Calculated properties

- InAl2P2As(100) slab (I-4m2, #119), t_film = 8.0 Å: HSE06 calculated energy gap 1.9 eV
- ZnAs4 (P21/c): MACE-MPA-0 (machine-learned potential) G_H 21.07 GPa, isotropic Young's modulus in the Voigt–Reuss–Hill (VRH) scheme 55.40 GPa, max. Γ phonon freq. (computed cell) 235.3 cm-1, isotropic Poisson ratio (VRH) 0.315, longitudinal wave speed c_L in a polycrystal 3.792 km/s, aggregate shear-wave velocity V_S 1.971 km/s
- Nb7Mo (P4/mmm), neutral Nb vacancy (site 4 of 4), 32-atom cell: PBEsol average DOS within approximately ±0.4 eV of the Fermi level 1.249 states/eV per atom
- Nb5C2 (P-1, #2), neutral Nb vacancy (V_Nb) (site 2 of 3), 28-atom supercell, C-rich conditions: r2SCAN+D3(BJ) (remark: doubtful: it includes the strain energy of another functional's geometry) ΔE_f 3.6 eV
- Mn6Co5Ga (Cmmm, #65): HSE06 calculated energy gap 0.0 eV
- Mg2CdZn2Se5(100) slab (Imm2, #44), t_film = 8.2 Å: PBEsol calculated minimum direct energy gap 2.066 eV
- Hf2ZrS2Se4 (C2/m, #12), two-dimensional crystal, 2-layer: r2SCAN+D3(BJ) cleavage energy E_cl 0.4 J m-2
- SnGe7Si4 (Pm), neutral Si-on-Ge antisite (site 1 of 7), 24-atom cell, from the pure elements: HSE06 (remark: doubtful: it includes the strain energy of another functional's geometry) ΔE_f 0.1 eV
- Pb3CdSeTe3(010) slab (Amm2, #38), t_film = 13.2 Å: HSE06 (remark: doubtful: the cell's symmetry or starting geometry may have kept it from a lower structure) mean nearest-neighbour distance 2.971 Å
- CsPbTlCl6(11-20) slab (P312, #149), t_film = 3.6 Å: PBEsol CBM depth below vacuum 4.4 eV
- NpSi3 (P4/mmm), Ti substituting for Np, 1 in 8: PBEsol ΔE_sub 0.6 eV
- CsMg4SbBi2 (P4/mmm, #123): r²SCAN unit-cell parameter a 4.781 Å, unit-cell edge length c 11.61 Å
- Rh2O3(II)-type Ga2O3(010) slab, t_film = 10.0 Å: r²SCAN CBM depth below vacuum 5.3 eV [expt.: Ga2O3 (C2/m): electron affinity 4 eV (approximate)]
- LaYOs4 (F-43m, #216), neutral Y vacancy (V_Y), 48-atom supercell, elemental reference states: PBEsol ΔE_f 4.4 eV
- Hg2Zn6Se5STe2 (P1, #1), far configuration: r²SCAN (remark: doubtful: the reference from which the result counts may be unsound) pair interaction energy (negative = attractive) -0.107 eV
- Co3Cu4(100) slab (I4mm, #107), t_film = 6.2 Å: r2SCAN+rVV10 calculated energy gap 0.0 eV
- K4AuCuAsP (Cm): HSE06 E_f -0.5 eV/atom
- CdHg4S5 (Cm, #8): PBEsol E_f -0.3 eV/atom
- Rb2SnZn2Te4 (C2/m, #12): PBEsol E_f -0.6 eV/atom
- Ba2Ga3Al (Fmmm), neutral Ba interstitial, 24-atom cell, from the pure elements: MS1 (remark: doubtful: it includes the strain energy of another functional's geometry) ΔE_f 1.7 eV
- B6N3P2As (P3m1, #156), neutral N vacancy (V_N) (site 3 of 3), 48-atom supercell, elemental reference states: HSE06 (remark: doubtful: it includes the strain energy of another functional's geometry) ΔE_f 4.3 eV
- Sc2ZrS3 (P63/mmc, #194), neutral S vacancy (V_S) (next to 6 Sc), 36 atoms/cell: vdW-DF-C09 average DOS within approximately ±0.4 eV of the Fermi level 0.485 states/eV per atom
- RhPt8Al2(001) slab (C2/m, #12), t_film = 11.8 Å: PET-OMAD-S (machine-learned potential) surface energy 2.0 J m-2
- BaCuSn (P4/nmm, #129), Zr incorporated on the Ba sublattice (Zr_Ba), 1 in every 8 substituted: PBEsol average DOS within approximately ±0.4 eV of the Fermi level 0.559 states/eV per atom
- ScPt2Si2 (P4/nmm, #129), Ta incorporated on the Sc sublattice (Ta_Sc), 1 in every 8 substituted: HSE06 average DOS within approximately ±0.4 eV of the Fermi level 0.294 states/eV per atom
- tetragonal SrTiO3, S incorporated on the O sublattice (S_O) (6-fold site), 1 in every 24 substituted: SOGGA (remark: doubtful: it includes the strain energy of another functional's geometry) ΔE_sub 4.3 eV
- Ta2WN3 (P3, #143), Ti incorporated on the W sublattice (Ti_W), 1 in every 6 substituted: r2SCAN-L average DOS within approximately ±0.4 eV of the Fermi level 0.330 states/eV per atom
- Co2B (I4/mcm), Mo substituting for Co, 1 in 16: PBEsol average DOS within approximately ±0.4 eV of the Fermi level 1.003 states/eV per atom, near-E_F spin polarization -38.81 %, total spin magnetic moment of the cell 11.53 μ_B, maximum spin magnetic moment on a single atom 1.338 μ_B
- Sc2WBiO8 (Cmmm), (010) surface, 3.4 Å film: r²SCAN (remark: doubtful) work function Φ 5.7 eV
- Mg3Y3AuAgCu (P3, #143), neutral antisite Ag on the Mg sublattice (Ag_Mg), 27 atoms/cell: HSE06 average DOS within approximately ±0.4 eV of the Fermi level 0.657 states/eV per atom
- Y6Rh5Cu (Cmmm), (010) surface, 7.2 Å film: r²SCAN calculated energy gap 0.0 eV
- MoSSe (Pmmn, #59), two-dimensional crystal, 2-layer: HSE06+D3 cleavage energy E_cl 0.4 J m-2